Computed values

Crystal & Theory & Remark & Energy of substitutional F above the most favourable F configuration there [eV] & Relative stability of the F interstitial (energy above the lowest-energy F state there) [eV] \\
\hline
intergranular diffusion of F along the Σ13 (431)[-111] symmetric tilt grain boundary of bcc W & PBEsol & the same calculation in r2SCAN missed its lab check & 0.66 & 0.00 \\